Calculated properties

* tungsten impurity at the Σ5 (310)[001] symmetric tilt boundary in fcc rhodium, on Rh sites, solute coverage 4.38 atoms/nm²: r2SCAN minimum W-Rh distance 2.62 angstrom, Bader charge of the W solute 1.21 e, increase in normal expansion over the pure, solute-free grain boundary 0.04 angstrom